First-principles data

Task: estimate the PBE0-D3(BJ)/SMD//B3LYP-D4 with no outer waters result for the aqueous conversion of [In(C2H8N2)(H2O)4]³⁺ (octahedral, singlet, ligand bound by 2 amine N) to [In(C2H9N2)(OH)(H2O)4]³⁺ (octahedral, singlet, ligand bound by 1 amine N, protonated at amine N) (balanced by liquid water; ligand, in any protonation state: ethylenediamine) (remark: not checked against measurements).
Answer: change in standard Gibbs free energy at 25 °C 12.2 kJ mol⁻¹